DFT results

| Formula | Functional | Result |
|---|---|---|
| ε-GaSe (0001) with a Mg3Sb2 (0001) overlayer | r2SCAN+rVV10 | work of separation 0.345 J m⁻²; shortest distance across the interface 2.94 Å; interface dipole -0.901 eV |
| P63/mmc La(0001) on Fm-3m NiSi2(111) | r2SCAN+rVV10 | work of separation 3.40 J m⁻²; shortest distance across the interface 2.98 Å; contact potential difference Φ(La) − Φ(NiSi2) -1.28 eV |